Simulation summary

[HSE06] Ni4AgPdSn8 (space group C2/m): density of states within about 0.4 eV of the Fermi level = 0.277 states/eV per atom, energy of mixing from Ni2AgSn4 and Ni2PdSn4 in the R-3m structure = -0.184 meV/atom
[r2SCAN] MnRh2In (space group P4/mmm), neutral Rh-on-In antisite, under -1% of biaxial strain in the (001) plane, 32-atom cell: density of states within about 0.4 eV of the Fermi level = 0.709 states/eV per atom, spin polarisation near the Fermi level = 38.66 %, net spin moment of the cell = 36.68 μB, largest spin moment on one atom = 3.958 μB
[HISS] trigonal MoTa2Si2C5 (space group P3m1), neutral vacant Si site (site 2 of 2), supercell of 40 atoms: density of states within about 0.4 eV of the Fermi level = 0.334 states/eV per atom
[HSE06] monoclinic In9Rh2 (space group P21/c): density of states within about 0.4 eV of the Fermi level = 0.253 states/eV per atom
[r2SCAN+rVV10] orthorhombic AlTi (space group Pmma), Zr dopant on a Ti site (next to 6 Al and 6 Ti), 1 out of 16: density of states within about 0.4 eV of the Fermi level = 0.921 states/eV per atom
[rev-vdW-DF2] orthorhombic ReMo3S6Se2 (space group Pmm2), neutral S-on-Se antisite, supercell of 24 atoms (remark: doubtful: the cells may differ in a second way, such as a distortion that only some of them made, so their differences needn't come from the stated change): density of states within about 0.4 eV of the Fermi level = 0.177 states/eV per atom
[LDA] trigonal ordered Ta0.375Nb0.625N (space group P3m1): density of states within about 0.4 eV of the Fermi level = 0.138 states/eV per atom
[PBEsol] CaMg2Y3 (space group P4/mmm), Li substituting for Mg, 1 in 8: density of states within about 0.4 eV of the Fermi level = 1.206 states/eV per atom
[r2SCAN-L] hexagonal Al5Co2 (space group P63/mmc), Zn dopant on a Co site (6-fold site), 1 out of 8: density of states within about 0.4 eV of the Fermi level = 0.324 states/eV per atom
[r2SCAN] VNi2Al (space group Fm-3m): density of states within about 0.4 eV of the Fermi level = 0.924 states/eV per atom
[r2SCAN+D3(BJ)-ATM] Ag9Cu3Sn4 (space group Pm), neutral H interstitial, 32-atom cell (remark: doubtful: the k-mesh, or the interpolation on it, may be too coarse): density of states within about 0.4 eV of the Fermi level = 0.265 states/eV per atom
[MS1] Y2Pt4Al3Ge (space group P-4m2): density of states within about 0.4 eV of the Fermi level = 0.430 states/eV per atom